Calculated properties

[ωB97M-V//ωB97X-D3(BJ)] the gas-phase ligand exchange CrO2Cl2 + SiH3N(CH3)2 → CrO2(N(CH3)2)Cl + SiH3Cl: κ_Eck at 100 °C for the highest-lying TS = 1, κ_Eck at 200 °C for the highest-lying TS = 1, κ_Eck at 300 °C for the highest-lying TS = 1, κ_Eck at 400 °C for the highest-lying TS = 1
[G0W0@ωB97X-D3(BJ)//ωB97X-D3(BJ)] gaseous W(NtBu)2(NMe2), name: bis(tert-butylimido)(dimethylamido)tungsten (remark: not checked against measurements): binding energy of occupied level 25, counted from the highest, with levels of like energy grouped = 26.3 eV, binding energy of occupied level 26, counted from the highest, with levels of like energy grouped = 27.5 eV
[LAK on r2SCAN geometries] amorphous In2O3 (a-In2O3), O atom (bonded to 4 In at 2.14 to 2.20 Å), pristine, quenched model 5 (remark: such values missed their lab check; a learned potential made the glass): ¹⁷O QCC (C_Q) = -1.51 MHz
[DFT (r2SCAN)] a-InGaZnO (In:Ga:Zn = 10:1:1), O atom (neighbours Ga at 1.90 Å (which has 4 O), In at 2.15 Å (5 O), In at 2.17 Å (5 O)), pristine, quenched model 7 (remark: not checked against measurements; a learned potential made the glass): O 1s binding energy shift in the initial-state approximation, relative to the O mean in the pristine film = 0.23 eV
[DFT (PBEsol)] Mo(110) (clean), band of the C-H stretch of CH3 bonded to three Mo (the 2nd highest in wavenumber of 3 such; one mode per cell) at the reacting site after the step InMe3 → InMe2* + Me*, slab model with a cell area of 1.1 nm² (remark: such values missed their lab check in r2SCAN+rVV10; the product may have lower forms): harmonic normal-mode frequency = 2661 cm^-1
[hybrid DFT (HSE06)] wurtzite AlN, hafnium substituting for aluminum (Hf(Al)), charge 0, spin 1/2, about Cs symmetry, nucleus: Hf with 5 N at 2.02 to 2.94 Å, part of the defect and with the most spin (remark: hardly checked against measurements for such a metal; the orbital term is left out, and may be large; the isotropic part lacks core polarization): ¹⁷⁷Hf HFC principal value Aii (lowest in magnitude) = 89.0 MHz, intermediate-magnitude principal value of the ¹⁷⁷Hf hyperfine tensor = 92.5 MHz, ¹⁷⁷Hf principal hyperfine coupling constant (largest in magnitude) = 166 MHz
[harmonic transition-state theory on optB88-vdW//rev-vdW-DF2] HCOOH(ads) → CHOH(ads) + O(ads) on chd-precovered (1.3 nm⁻²) Ru(0001), 1.59 nm² cell, chd: 1,3-cyclohexadiene (remark: the same calculation in rev-vdW-DF2 missed its lab check on clean surfaces' barriers; the search may have missed a lower arrangement of the layer; any barrier to entering the layer is left out): log10 of the reactive sticking probability at 300 °C, assuming no blocking by the layer = -3.1
[LAK ΔSCF on r2SCAN geometries] In-Zn-O in the amorphous phase (In:Zn at. ratio 2:1), In atom (neighbours O at 2.05, 2.18, 2.19, 2.24 and 2.56 Å; H at 1.79 Å; nearest metal Zn at 3.02 Å; 1.79 Å from the defect) at an O vacancy holding two H (charge 0; as two H on metals; the missing O was bonded to 4 In; nearest metals In at 1.9 Å, In at 2.1 Å, In at 2.4 Å, In at 2.6 Å and In at 3.4 Å) (remark: not checked against measurements; a learned potential made the glass): In 3d chemical shift in binding energy, referenced to the average of all In sites in the defect-free film = -0.08 eV
[RPBE//r2SCAN+rVV10] initially clean anatase TiO2(001) after substitution of 5.5 O atoms per nm², each by 2 Br, removal of one surface atom as TiBr4(g), in-plane supercell area: 1.28 nm2 (remark: not checked against measurements; a rebuilt layer, which a real surface needn't reach; an upper bound; the starting surface has a lower form): energy cost of removal at the easiest site found, with any ligands abstracted from the surface = -0.97 eV
[RPBE] hexagonal InN in P6_3mc, #186, WZ, (0001)[1-100] shear loading, other σij = 0: shear force per unit deformed area at 1.4% shear strain = 0.65 GPa, shear force per unit deformed area at 3.5% shear strain = 1.63 GPa, shear force per unit deformed area at 7% shear strain = 3.20 GPa, shear force per unit deformed area at 10.5% shear strain = 4.66 GPa, shear force per unit deformed area at 14% shear strain = 5.98 GPa, shear force per unit deformed area at 17.5% shear strain = 7.12 GPa
[PBEsol on HSE06 geometries] cubic InP in F-43m, #216, complex of the hydrogen interstitial and boron substituting for indium (H(i)–B(In)), charge 0, spin 1/2, about C3v symmetry, nucleus: P with 4 In at 2.55 to 2.56 Å, 4.02 Å from the atom with the most spin, mean of 3 alike (remark: this charge is never the stable one): net spin within the atom's Voronoi cell = 0.026 electrons
[hybrid DFT (HSE06)] hexagonal La2O3, cobalt substituting for lanthanum (Co(La)), charge -2, spin 1, about C1 symmetry, nucleus: Co with 3 O at 1.91 to 2.29 Å and 2 La at 3.08 to 3.10 Å, part of the defect and with the most spin: net spin within the atom's Voronoi cell = 1.994 electrons, l = 0 projected spin population in the atom's PAW sphere = 0.009 electrons, p-projected spin magnetization within the atom's PAW sphere = 0.015 electrons, d-projected spin magnetization within the atom's PAW sphere = 1.974 electrons
[hybrid DFT (HSE06)] W_Zn with added H near the a-HfO2/a-InGaZn4O7 interface, at a depth of 0.3 Å in amorphous HfO2 from interface 1 (remark: one site in one model): total spin magnetization in charge state +3 = 0.00 μ_B
[PBE0-D3(BJ) on r2SCAN+rVV10 geometries] non-crystalline La2Si2O7, one Kr atom, diffusion bottleneck in a single cell, its center 1.67 Å from the closest atom of the guest-free glass, closest contact d(Kr–O) = 2.85 Å (remark: not checked against measurements; a learned potential made the glass; bonds of the glass change; a lower path may be missing; the top is approximate, as no saddle converged): activation energy for permeation, from the gas phase to the top of the easiest path through the glass = 3.03 eV, ETS − E_min for diffusion (TS: highest point of the easiest path through the glass, min: lowest-energy site) = 2.02 eV
[PBEsol on HSE06 geometries] α-Al2O3 in R-3c, Cd on Al's site, charge +1, spin 1, about C3 symmetry, nucleus: Cd with 6 O at 2.04 to 2.15 Å, part of the defect, 2.15 Å from the atom with the most spin (remark: the isotropic part lacks core polarization): ¹¹¹Cd isotropic hyperfine coupling constant = 198 MHz, anisotropic ¹¹¹Cd hyperfine coupling constant b (A∥ = a + 2b) = 3.73 MHz
[DFT (r2SCAN)] Al substituting for Mo at the coincidence interface of tetragonal MoSi2(110) with N-terminated WC-type TaN(0001), solute replacing the most open Mo atom, one per 0.71 nm², 4:9 surface-cell coincidence, 0.1° rotation, strain on TaN 2.8% and 2.5% (remark: not checked against measurements; an idealized interface, with no sites tried inside the TaN; a lower, rearranged form isn't counted; may not be fully relaxed): ΔE_seg from a substitutional site in bulk MoSi2 (negative = attractive) = -2.66 eV